Q: What does DD-r2SCANH give for Ba1 Rb1 Sb1 (P4/nmm, no. 129)?
A: The theoretical lowest direct bandgap is 2.042 eV.